hydroxylated anatase TiO2(001), with 4.7 terminal OH per nm², surface O atom (bonded to Ti, and to Si of the adsorbate; accepting an H bond from O; 0.1 Å above the adsorbate-free surface's top heavy atom) beside the adsorbed product of the step O-H* + SiMe3(NMe2) → O-SiMe3* + HNMe2, coverage 0.78 per nm² by r2SCAN on r2SCAN+rVV10 geometries (remark: the real surface's full reconstruction is left out; the product may have lower forms) -> O Bader charge (ground state) -1.37 e, final-state partial charge on O from Bader analysis, including the charge of the core hole -0.83 e
Al2Cu [I4/mcm], pair of O atoms occupying interstitial sites, θ phase, 96-atom host supercell, pair separation 2.59 Å, 2 common host neighbors, each O coordinated by 4 Al by DFT-r2SCAN (remark: leaves out electrons at density maxima between the atoms) -> O Bader charge -1.80 e
α-cristobalite SiO2(101) with 2.4 OSiMe3 and 2.4 OH per nm², O atom (in O3; bonded to 2 O) of reacted O3 (turned into CH3O3 (with CH3 from the slab, on Si)), coverage 0.61 per nm² by r2SCAN on r2SCAN+rVV10 geometries (remark: one of several forms of this termination; other products may be lower; less sure, as electrons probably drifted into a level that the hole pulls down) -> final-state partial charge on O from Bader analysis, including the charge of the core hole 0.01 e, ΔN_Bader of the adsorbate (core-hole state minus ground state, overestimates charge transfer) 0.41
bare (0001)-oriented ruthenium surface, O atom (bonded to C; one of 3 alike) of intact adsorbed W(CO)6, coverage 0.99 × 10¹⁴ cm⁻² by r2SCAN on r2SCAN+rVV10 geometries (remark: at best metastable, as a reacted form is lower; a charge-transfer final state, so the main line may lie higher) -> final-state partial charge on O from Bader analysis, including the charge of the core hole -0.72 e, ΔN_Bader of the adsorbate (core-hole state minus ground state, overestimates charge transfer) 0.88